{"formula": "YZn3As3", "sg": "Ama2", "xc": "DFT (r2SCAN)", "electron effective mass m* [mₑ]": 0.52}